First-principles data

[DFT (PBE)] TiCrCN [R3m]: heat of formation = -0.74 eV atom⁻¹
[DFT (PBEsol)] ordered Ta₀.₅Nb₀.₅N [P-6] (remark: doubtful: it includes the strain energy of another functional's geometry): heat of formation = -1.36 eV atom⁻¹
[DFT (PBE)] ordered Ga₀.₇₅Al₀.₂₅N [Cm] (remark: doubtful: it includes the strain energy of another functional's geometry): heat of formation = -0.67 eV atom⁻¹
[DFT (PBEsol)] RuSrS₃ [Imma]: heat of formation = -0.84 eV atom⁻¹
[DFT (r2SCAN)] SnO₂ [P2₁] (remark: doubtful: it includes the strain energy of another functional's geometry): heat of formation = -1.41 eV atom⁻¹ [lab value: SnO2 (rutile, P42/mnm): formation enthalpy -2.006 eV/atom]
[PBE+D3(BJ)] SnMgSeTe [R3m]: heat of formation = -0.37 eV atom⁻¹
[MACE-MPA-0 (machine-learned potential)] Hg₈Se₂Te₃S₃ [Pm]: heat of formation = -0.16 eV atom⁻¹
[DFT (PBEsol)] rock-salt HfN [Fm-3m]: heat of formation = -1.95 eV atom⁻¹ [lab value: formation enthalpy -369.2 kJ/mol (298.15 K)]